## RhSr4O6(02-21) (R-3c), top layer O (out of Sr2O2), then O and Sr2Rh, from the bulk band edges
HSE06 results
electron affinity: 3.75 eV